DFT results

r²SCAN run on amorphous indium zinc oxide with an atomic In:Zn ratio of 1:1, In atom (with a share of the trapped electrons; neighbours O at 2.17, 2.18, 2.19, 2.49 and 2.53 Å; nearest metal Zn at 2.98 Å; 1.95 Å from the defect) at an O vacancy (charge 0; the missing O was bonded to 2 In and 2 Zn; nearest metals Zn at 1.6 Å, In at 2.0 Å, Zn at 2.1 Å, In at 2.3 Å and Zn at 3.4 Å) (remark: a learned potential made the glass; it may ionize in a larger cell) finished: s-electron gain inside the atomic sphere vs. the same atom with no defect = 0.07
r²SCAN run on a-InGaZnO4 (cooling rate 270 K/ps), In atom (with a share of the trapped electrons; neighbours O at 2.15, 2.25, 2.31 and 2.47 Å; nearest metal In at 3.02 Å; 2.59 Å from the defect) at interstitial H (charge -1; as a hydroxyl; nearest metals Zn at 2.3 Å, In at 2.5 Å, In at 2.6 Å, In at 2.7 Å and In at 2.9 Å) (remark: a learned potential made the glass; metals trap two of the electrons, and in HSE06 such forms are almost never as stable as charge +1) finished: s-electron gain inside the atomic sphere vs. the same atom with no defect = 0.19
r²SCAN run on amorphous In-Ga-Zn oxide (In:Ga:Zn = 2:2:1), In atom (with a share of the trapped electrons; neighbours O at 2.16, 2.17, 2.26 and 2.27 Å; nearest metal In at 2.79 Å; 3.98 Å from the defect) at interstitial H (charge -1; as a hydroxyl; nearest metals Zn at 2.4 Å, Zn at 2.5 Å, In at 2.8 Å, In at 2.9 Å and In at 2.9 Å) (remark: a learned potential made the glass; metals trap two of the electrons, and in HSE06 such forms are almost never as stable as charge +1; includes a lasting rearrangement of the glass) finished: s-electron gain inside the atomic sphere vs. the same atom with no defect = 0.16
r²SCAN run on amorphous Ga2O3, Ga atom (with a share of the trapped electrons; neighbours O at 1.90 and 1.95 Å; H at 1.68 Å; nearest metal Ga at 2.47 Å; 1.2 Å from the defect) at an O vacancy holding one H (charge -1; as H on metal; the missing O was bonded to 4 Ga; nearest metals Ga at 1.2 Å, Ga at 1.5 Å, Ga at 3.2 Å, Ga at 3.4 Å and Ga at 3.4 Å) (remark: a learned potential made the glass; metals trap two of the electrons, and in HSE06 such forms are almost never as stable as charge +1) finished: s-electron gain inside the atomic sphere vs. the same atom with no defect = 0.17
r²SCAN run on non-crystalline In–Ga–Zn oxide with [In]:[Ga]:[Zn] = 2:3:1, Ga atom (with a share of the trapped electrons; neighbours O at 1.91, 1.98, 1.98 and 2.03 Å; nearest metal In at 2.83 Å; 3.22 Å from the defect) at interstitial H (charge -1; as a hydroxyl; nearest metals Ga at 2.5 Å, Ga at 2.6 Å, Ga at 2.6 Å, In at 2.9 Å and In at 2.9 Å) (remark: a learned potential made the glass; it may ionize in a larger cell; metals trap two of the electrons, and in HSE06 such forms are almost never as stable as charge +1) finished: s-electron gain inside the atomic sphere vs. the same atom with no defect = 0.08
r²SCAN run on non-crystalline In–Ga–Zn oxide with [In]:[Ga]:[Zn] = 1:2:1, In atom (with a share of the trapped electrons; neighbours O at 2.10, 2.17, 2.38 and 2.42 Å; nearest metal In at 2.81 Å; 3.99 Å from the defect) at interstitial H (charge -1; as a hydroxyl; nearest metals Zn at 2.3 Å, Zn at 2.4 Å, Ga at 2.5 Å, In at 2.7 Å and In at 3.0 Å) (remark: a learned potential made the glass; metals trap two of the electrons, and in HSE06 such forms are almost never as stable as charge +1) finished: s-electron gain inside the atomic sphere vs. the same atom with no defect = 0.16
r²SCAN run on amorphous In-Ga-Zn oxide (In:Ga:Zn = 1:3:2), Ga atom (with a share of the trapped electrons; neighbours O at 1.87, 1.88 and 1.97 Å; nearest metal Ga at 2.47 Å; 1.71 Å from the defect) at an O vacancy (charge 0; the missing O was bonded to 3 Ga; nearest metals Ga at 1.4 Å, Ga at 1.7 Å, Ga at 2.1 Å, Ga at 3.5 Å and Ga at 3.5 Å) (remark: a learned potential made the glass) finished: s-electron gain inside the atomic sphere vs. the same atom with no defect = 0.11
r²SCAN run on non-crystalline In–Ga–Zn oxide with [In]:[Ga]:[Zn] = 10:1:1, In atom (with a share of the trapped electrons; neighbours O at 2.10, 2.15 and 2.15 Å; nearest metal In at 2.74 Å; 2.76 Å from the defect) at interstitial H (charge -1; as a hydroxyl; nearest metals In at 2.6 Å, Zn at 2.6 Å, In at 2.7 Å, In at 2.8 Å and Zn at 2.9 Å) (remark: a learned potential made the glass; it may ionize in a larger cell; metals trap two of the electrons, and in HSE06 such forms are almost never as stable as charge +1) finished: s-electron gain inside the atomic sphere vs. the same atom with no defect = 0.16
r²SCAN run on non-crystalline In–Ga–Zn oxide with [In]:[Ga]:[Zn] = 3:1:2, In atom (with a share of the trapped electrons; neighbours O at 2.11, 2.18 and 2.29 Å; nearest metal Zn at 2.67 Å; 4.36 Å from the defect) at interstitial H (charge -1; as a hydroxyl; nearest metals Ga at 2.3 Å, In at 2.7 Å, In at 2.7 Å, Zn at 3.1 Å and In at 3.2 Å) (remark: a learned potential made the glass; metals trap two of the electrons, and in HSE06 such forms are almost never as stable as charge +1; includes a lasting rearrangement of the glass) finished: s-electron gain inside the atomic sphere vs. the same atom with no defect = 0.22
r²SCAN run on amorphous In-Ga-Zn oxide (In:Ga:Zn = 1:1:4), In atom (with a share of the trapped electrons; neighbours O at 2.10, 2.18, 2.23 and 2.26 Å; nearest metal In at 2.79 Å; 2.48 Å from the defect) at interstitial H (charge -1; as a hydroxyl; nearest metals In at 2.5 Å, Zn at 2.7 Å, Zn at 2.7 Å, Zn at 2.7 Å and Zn at 2.7 Å) (remark: a learned potential made the glass; metals trap two of the electrons, and in HSE06 such forms are almost never as stable as charge +1; includes a lasting rearrangement of the glass) finished: s-electron gain inside the atomic sphere vs. the same atom with no defect = 0.09
r²SCAN run on amorphous In-Ga oxide (In:Ga = 1:1), In atom (with a share of the trapped electrons; neighbours O at 2.16, 2.17 and 2.32 Å; nearest metal In at 2.93 Å; 1.85 Å from the defect) at an O vacancy (charge 0; the missing O was bonded to 2 In and 1 Ga; nearest metals In at 1.8 Å, In at 2.3 Å, Ga at 3.0 Å, Ga at 3.1 Å and Ga at 3.3 Å) (remark: a learned potential made the glass) finished: s-electron gain inside the atomic sphere vs. the same atom with no defect = 0.25
r²SCAN run on amorphous gallium zinc oxide with an atomic Ga:Zn ratio of 2:1, Ga atom (with a share of the trapped electrons; neighbours O at 1.91, 2.02 and 2.04 Å; nearest metal Zn at 2.63 Å; 1.41 Å from the defect) at an O vacancy holding one H (charge -1; as H on metal; the missing O was bonded to 2 Ga and 1 Zn; nearest metals Ga at 1.4 Å, Zn at 1.5 Å, Ga at 2.1 Å, Zn at 3.1 Å and Ga at 3.3 Å) (remark: a learned potential made the glass; metals trap two of the electrons, and in HSE06 such forms are almost never as stable as charge +1) finished: s-electron gain inside the atomic sphere vs. the same atom with no defect = 0.14
r²SCAN run on amorphous In-Ga oxide (In:Ga = 1:2), Ga atom (with a share of the trapped electrons; neighbours O at 1.89, 1.92 and 1.94 Å; nearest metal Ga at 2.72 Å; 1.59 Å from the defect) at an O vacancy (charge 0; the missing O was bonded to 1 In and 2 Ga; nearest metals Ga at 1.6 Å, Ga at 1.7 Å, In at 2.2 Å, In at 3.3 Å and Ga at 3.5 Å) (remark: a learned potential made the glass) finished: s-electron gain inside the atomic sphere vs. the same atom with no defect = 0.11
r²SCAN run on amorphous indium gallium oxide with an atomic In:Ga ratio of 3:1, In atom (with a share of the trapped electrons; neighbours O at 2.19, 2.20, 2.25, 2.27 and 2.29 Å; nearest metal In at 3.04 Å; 1.97 Å from the defect) at an O vacancy (charge 0; the missing O was bonded to 3 In; nearest metals In at 1.7 Å, In at 2.0 Å, In at 2.1 Å, In at 3.7 Å and In at 3.7 Å) (remark: a learned potential made the glass; the structure isn't a minimum in HSE06; it may ionize in a larger cell) finished: s-electron gain inside the atomic sphere vs. the same atom with no defect = 0.07
r²SCAN run on non-crystalline In–Ga–Zn oxide with [In]:[Ga]:[Zn] = 4:1:1, In atom (with a share of the trapped electrons; neighbours O at 2.15, 2.18, 2.19 and 2.28 Å; nearest metal In at 2.81 Å; 3.21 Å from the defect) at interstitial H (charge -1; as a hydroxyl; nearest metals Ga at 2.3 Å, In at 2.4 Å, In at 2.6 Å, Zn at 2.7 Å and In at 2.7 Å) (remark: a learned potential made the glass; metals trap two of the electrons, and in HSE06 such forms are almost never as stable as charge +1) finished: s-electron gain inside the atomic sphere vs. the same atom with no defect = 0.13
r²SCAN run on amorphous gallium zinc oxide with an atomic Ga:Zn ratio of 1:2, Ga atom (with a share of the trapped electrons; neighbours O at 1.83, 1.90 and 1.91 Å; nearest metal Ga at 2.46 Å; 1.74 Å from the defect) at an O vacancy holding one H (charge -1; as H on metal; the missing O was bonded to 2 Ga and 1 Zn; nearest metals Ga at 1.6 Å, Ga at 1.7 Å, Zn at 2.1 Å, Zn at 2.6 Å and Zn at 3.5 Å) (remark: a learned potential made the glass; metals trap two of the electrons, and in HSE06 such forms are almost never as stable as charge +1) finished: s-electron gain inside the atomic sphere vs. the same atom with no defect = 0.07
r²SCAN run on amorphous gallium zinc oxide with an atomic Ga:Zn ratio of 1:5, Zn atom (with a share of the trapped electrons; neighbours O at 1.88 and 2.07 Å; nearest metal Zn at 2.54 Å; 4.51 Å from the defect) at interstitial H (charge -1; as a hydroxyl; nearest metals Zn at 2.4 Å, Zn at 2.4 Å, Zn at 2.6 Å, Zn at 2.6 Å and Zn at 3.3 Å) (remark: a learned potential made the glass; it may ionize in a larger cell; metals trap two of the electrons, and in HSE06 such forms are almost never as stable as charge +1; includes a lasting rearrangement of the glass) finished: s-electron gain inside the atomic sphere vs. the same atom with no defect = 0.07
r²SCAN run on amorphous gallium zinc oxide with an atomic Ga:Zn ratio of 1:1, Ga atom (with a share of the trapped electrons; neighbours O at 1.88, 1.90 and 1.98 Å; nearest metal Zn at 2.33 Å; 4.4 Å from the defect) at interstitial H (charge -1; as a hydroxyl; nearest metals Zn at 2.3 Å, Ga at 2.3 Å, Ga at 2.5 Å, Ga at 3.2 Å and Zn at 3.3 Å) (remark: a learned potential made the glass; it may ionize in a larger cell; metals trap two of the electrons, and in HSE06 such forms are almost never as stable as charge +1; includes a lasting rearrangement of the glass) finished: s-electron gain inside the atomic sphere vs. the same atom with no defect = 0.15
r²SCAN run on amorphous indium zinc oxide with an atomic In:Zn ratio of 2:1, In atom (with a share of the trapped electrons; neighbours O at 2.04, 2.18 and 2.31 Å; nearest metal In at 2.71 Å; 3.06 Å from the defect) at interstitial H (charge -1; as a hydroxyl; nearest metals Zn at 2.2 Å, In at 2.6 Å, Zn at 2.9 Å, In at 3.1 Å and In at 3.1 Å) (remark: a learned potential made the glass; the structure isn't a minimum in HSE06; it may ionize in a larger cell; metals trap two of the electrons, and in HSE06 such forms are almost never as stable as charge +1; includes a lasting rearrangement of the glass) finished: s-electron gain inside the atomic sphere vs. the same atom with no defect = 0.21
r²SCAN run on non-crystalline In–Ga–Zn oxide with [In]:[Ga]:[Zn] = 2:1:2, In atom (with a share of the trapped electrons; neighbours O at 2.13, 2.13, 2.27, 2.48 and 2.59 Å; nearest metal Zn at 2.86 Å; 4.5 Å from the defect) at interstitial H (charge -1; as a hydroxyl; nearest metals Zn at 2.4 Å, Ga at 2.5 Å, Ga at 2.6 Å, In at 2.8 Å and Ga at 2.8 Å) (remark: a learned potential made the glass; the structure isn't a minimum in HSE06; it may ionize in a larger cell; metals trap two of the electrons, and in HSE06 such forms are almost never as stable as charge +1; includes a lasting rearrangement of the glass) finished: s-electron gain inside the atomic sphere vs. the same atom with no defect = 0.12
r²SCAN run on amorphous indium zinc oxide with an atomic In:Zn ratio of 1:3, In atom (with a share of the trapped electrons; neighbours O at 2.10, 2.10, 2.11 and 2.11 Å; nearest metal Zn at 2.95 Å; 2.48 Å from the defect) at an O vacancy (charge 0; the missing O was bonded to 2 In and 2 Zn; nearest metals In at 1.7 Å, Zn at 2.3 Å, In at 2.5 Å, Zn at 2.6 Å and Zn at 3.1 Å) (remark: a learned potential made the glass; it may ionize in a larger cell; includes a lasting rearrangement of the glass) finished: s-electron gain inside the atomic sphere vs. the same atom with no defect = 0.06
r²SCAN run on non-crystalline In–Ga–Zn oxide with [In]:[Ga]:[Zn] = 2:1:1, In atom (with a share of the trapped electrons; neighbours O at 2.14, 2.16 and 2.22 Å; nearest metal In at 2.72 Å; 3.39 Å from the defect) at interstitial H (charge -1; as a hydroxyl; nearest metals Zn at 2.5 Å, Zn at 2.6 Å, Ga at 2.7 Å, In at 2.8 Å and Ga at 3.0 Å) (remark: a learned potential made the glass; the structure isn't a minimum in HSE06; metals trap two of the electrons, and in HSE06 such forms are almost never as stable as charge +1; includes a lasting rearrangement of the glass) finished: s-electron gain inside the atomic sphere vs. the same atom with no defect = 0.19
r²SCAN run on non-crystalline In–Ga–Zn oxide with [In]:[Ga]:[Zn] = 4:2:3, In atom (with a share of the trapped electrons; neighbours O at 2.17, 2.25, 2.28 and 2.53 Å; nearest metal In at 3.10 Å; 3.25 Å from the defect) at an O vacancy (charge 0; the missing O was bonded to 2 In and 2 Zn; nearest metals In at 2.1 Å, Zn at 2.1 Å, Zn at 2.6 Å, In at 3.2 Å and In at 3.5 Å) (remark: a learned potential made the glass; it may ionize in a larger cell; includes a lasting rearrangement of the glass) finished: s-electron gain inside the atomic sphere vs. the same atom with no defect = 0.22
r²SCAN run on amorphous indium gallium oxide with an atomic In:Ga ratio of 2:1, Ga atom (with a share of the trapped electrons; neighbours O at 1.86, 1.89 and 1.90 Å; nearest metal In at 2.64 Å; 2.92 Å from the defect) at an O vacancy holding one H (charge -1; as H on metal; the missing O was bonded to 2 In and 1 Ga; nearest metals In at 1.8 Å, In at 2.2 Å, Ga at 2.9 Å, Ga at 3.2 Å and Ga at 3.2 Å) (remark: a learned potential made the glass; it may ionize in a larger cell; metals trap two of the electrons, and in HSE06 such forms are almost never as stable as charge +1) finished: s-electron gain inside the atomic sphere vs. the same atom with no defect = 0.09
r²SCAN run on amorphous In-Ga-Zn oxide (In:Ga:Zn = 1:4:1), In atom (with a share of the trapped electrons; neighbours O at 2.18, 2.19, 2.23 and 2.34 Å; nearest metal Ga at 2.60 Å; 2.74 Å from the defect) at interstitial H (charge -1; as a hydroxyl; nearest metals Ga at 2.4 Å, Ga at 2.4 Å, Ga at 2.5 Å, In at 2.7 Å and In at 2.9 Å) (remark: a learned potential made the glass; metals trap two of the electrons, and in HSE06 such forms are almost never as stable as charge +1; includes a lasting rearrangement of the glass) finished: s-electron gain inside the atomic sphere vs. the same atom with no defect = 0.14
r²SCAN run on non-crystalline In–Ga–Zn oxide with [In]:[Ga]:[Zn] = 3:1:1, In atom (with a share of the trapped electrons; neighbours O at 2.17, 2.17, 2.18 and 2.40 Å; nearest metal Zn at 2.75 Å; 1.66 Å from the defect) at an O vacancy (charge 0; the missing O was bonded to 2 In and 2 Zn; nearest metals In at 1.7 Å, Zn at 2.1 Å, In at 2.2 Å, Zn at 2.6 Å and Ga at 3.2 Å) (remark: a learned potential made the glass) finished: s-electron gain inside the atomic sphere vs. the same atom with no defect = 0.14
r²SCAN run on non-crystalline In–Ga–Zn oxide with [In]:[Ga]:[Zn] = 1:3:6, Zn atom (with a share of the trapped electrons; neighbours O at 2.00, 2.11 and 2.21 Å; nearest metal Zn at 2.50 Å; 1.53 Å from the defect) at an O vacancy (charge 0; the missing O was bonded to 1 Ga and 3 Zn; nearest metals Zn at 1.5 Å, Zn at 1.6 Å, Zn at 1.9 Å, Ga at 2.6 Å and Zn at 3.1 Å) (remark: a learned potential made the glass; includes a lasting rearrangement of the glass) finished: s-electron gain inside the atomic sphere vs. the same atom with no defect = 0.11